Computed values

Compound; Symmetry; Theory; Remark; ΔHf [eV atom⁻¹]; experiment
erlichmanite (osmium disulfide); -; MACE-MPA-0 (machine-learned potential); -; -0.38; formation enthalpy -35 kcal/mol, or -0.506 eV/atom (298 K)
monoclinic ordered HfSe0.75S1.25; Cm, monoclinic; DFT-LDA; doubtful: it includes the strain energy of another functional's geometry; -1.55; -
cubic antiperovskite PbCa3O; -; DFT (PBE); -; -1.56; -
monoclinic SnCSi4; Cm, monoclinic; PET-OMat-S (machine-learned potential); -; 0.42; -